{"compound": "Si3N4", "system": "PKA on the N sublattice, β-Si3N4, 3-fold-axis site, 3-coordinated (Si), 182 atoms at 0 K, PKA along hexagonal [-0.96 1 -0.04 0.97], 15° from the nearest bonded-neighbour direction, 0.5 Å impact parameter on the Si atom 1.7 Å ahead", "method": "r2SCAN molecular dynamics", "greatest distance of the primary recoil atom from its original site for an initial kinetic energy of 11.9 eV [Å]": 0.73, "greatest distance of the primary recoil atom from its original site for an initial kinetic energy of 14.3 eV [Å]": 0.86, "greatest distance of the primary recoil atom from its original site for an initial kinetic energy of 17.2 eV [Å]": 1.00, "greatest distance of the primary recoil atom from its original site for an initial kinetic energy of 20.6 eV [Å]": 1.09, "greatest distance of the primary recoil atom from its original site for an initial kinetic energy of 24.8 eV [Å]": 1.20, "greatest distance of the primary recoil atom from its original site for an initial kinetic energy of 29.7 eV [Å]": 1.44}